r²SCAN gives Pr2Ti2O7 [P21] a shear modulus of 76.3 GPa, a Young's modulus of 197 GPa, a Poisson ratio of 0.29, a density of 5.87 g/cm³, a hydrostatic bulk modulus of 149 GPa and a universal anisotropy index of 0.62.

r²SCAN gives Cs3RhH6 [Fm-3m] a calculated least direct gap of 3.12 eV.

r2SCAN+rVV10 gives NiVTe5 [Cmcm] a states at Fermi level with spin-orbit coupling of 0.35 per eV per atom.

r²SCAN predicts that Zr4RuZn3 [P4/mmm] has a states at the Fermi level of 0.31 per eV per atom.

r²SCAN predicts that LaPdGaAl2 [Imm2] has a states at the Fermi level of 0.44 per eV per atom.

r²SCAN predicts that BaAu4Sn [Cmcm] has an electrons per atom (filled shells, Ba 5p) of 6.0, a band centre from the Fermi level (filled shells, Ba 5p) of -13.96 eV, an electrons per atom (filled shells, Au 5d) of 9.8, a band centre from the Fermi level (filled shells, Au 5d) of -4.34 eV, an electrons per atom (filled shells, Sn 5s) of 1.6 and a band centre from the Fermi level (filled shells, Sn 5s) of -7.87 eV.

r2SCAN+rVV10 predicts that Na2Al2TeS3 [C2] has a hole mass (along c) of 1.5 m_e, a hole mass (normal to the bc plane) of 2.5 m_e and a hole mass (along b) of 3.2 m_e.

r²SCAN predicts that Li2Cr2TiS6 [C2/m] has a field gradient Vzz (Li) of 0.017 ×10²¹ V/m², a field gradient's asymmetry (Li) of 0.01, a quadrupole coupling size (Li) of 0.017 MHz, a highest NQR line (Li) of 0.008 MHz, a field gradient Vzz (Cr) of -1.10 ×10²¹ V/m² and a field gradient's asymmetry (Cr) of 0.55.